compound; space group; case; method; dopant donor level below the conduction-band bottom, by HSE06 [eV]; defect's acceptor level by HSE06, above the valence-band top [eV]; defect's deepest level by HSE06, from the nearer band edge [eV]
SiTe4O4F20; I-4; I substitutional on Te; the study of a defect in HSE06 (with r2SCAN+rVV10's lattice and size correction); 3.52; 4.48; 2.68